## loss of one I atom from adsorbed SiH2I to the Mo(110) surface, leaving SiH2* and I*
rev-vdW-DF2 results
remark: not checked against measurements
ΔrE for separately adsorbed species: -1.48 eV

## reaction RuCp2* → Ru(cyclo[CCHCHCHCH])(Cp)* + H* on Ru(0001) precovered with 7.5 NH per nm², 1.59 nm² cell
harmonic transition-state theory on RPBE//rev-vdW-DF2 results
remark: any barrier to entering the layer is left out; may be too fast, as any rise to the separated fragments isn't counted
log10(reaction probability per collision from the gas) at 300 °C, site blocking by the layer ignored: -16.1

## gas-phase ion-pair formation e⁻ + Ga(MeCp)Me2 → Ga(MeCp)Me⁺ + CH3⁻ + e⁻
ωB97M-V//ωB97X-D3(BJ) results
remark: not checked against measurements
0 K thermochemical threshold energy: 8.28 eV

## chlorinated monoclinic HfO2(-111), with 2.3 terminal Cl and 6.9 bridging Cl per nm², recoil ejection of Cl from the surface, kick along the outward normal to the Cl atom, which has 1 Cl-Hf bond to the surface and is outermost, 1.31 nm² cell at 0 K, one trajectory after a recoil of 5.187 eV
r2SCAN molecular dynamics results
remark: the fragment may still share charge with the slab where its flight was stopped
potential energy gained by the system at time 9.99 fs: 0.75 eV
potential energy gained by the system at time 21.66 fs: 1.83 eV
potential energy gained by the system at time 35.19 fs: 2.66 eV
potential energy gained by the system at time 48.19 fs: 3.19 eV
potential energy gained by the system at time 65.8 fs: 3.59 eV